DFT results

A (001) surface slab of titanium dioxide (~7 Å thick, outermost Ti replaced by Ta) was studied in DFT-PBEsol, where its CBM depth below vacuum equals 3.53 eV. γ-manganese dioxide (001) (C2/m) (thickness t = 15.0 Å) was studied in DFT (LDA) (remark: not the ground state), where its CBM depth below vacuum equals 6.92 eV. As measured, MnO2 (β, P42/mnm) has an electron affinity of 5.29 eV (pyrolytic, n-type, high vacuum after heat treatment). Within r²SCAN+D3(BJ)-ATM, a sheet of GaBNP (C2/m) (2 layers) is found to have a CBM depth below vacuum of 3.90 eV. Within SOGGA, scheelite-type cesium pertechnetate (001) (I4₁/a) (thickness t = 13.9 Å) is found to have a CBM depth below vacuum of 3.36 eV.